First-principles data

PBEsol on HSE06 geometries gives Cu incorporated on the Si sublattice in low quartz (SiO2) (charge -2, spin 1/2, about C2 symmetry, nucleus: Si with 4 O at 1.55 to 1.65 Å, 3.12 Å from the atom with the most spin, mean of 2 alike) (remark: the isotropic part lacks core polarization) an isotropic ²⁹Si hyperfine parameter A_iso of 2.83 MHz and a ²⁹Si anisotropic HFCC A_aniso (A∥ = A_iso + 2A_aniso) of 0.73 MHz.
DD-PBE0 on HSE06 geometries gives a complex of substitutional Au and substitutional N in diamond cubic Si (Fd-3m, #227) (charge +1, spin 1/2, about C1 symmetry, nucleus: Si with 3 Si at 2.33 to 2.36 Å and 1 Au at 2.42 Å, with the most spin) (remark: the isotropic part lacks core polarization) an isotropic ²⁹Si hyperfine parameter A_iso of -53.4 MHz and a ²⁹Si anisotropic HFCC A_aniso (A∥ = A_iso + 2A_aniso) of -23.2 MHz.
DD-PBE0 on HSE06 geometries predicts that a complex of P incorporated on the C sublattice and a C vacancy in 4H-SiC (4H polytype, charge +2, spin 1/2, on the quasi-cubic site of C and the quasi-cubic site of C, about C1 symmetry, nucleus: Si with 3 C at 1.84 to 1.88 Å, 3.23 Å from the atom with the most spin) (remark: the isotropic part lacks core polarization) has an isotropic ²⁹Si hyperfine parameter A_iso of -87.5 MHz and a ²⁹Si anisotropic HFCC A_aniso (A∥ = A_iso + 2A_aniso) of -19.7 MHz.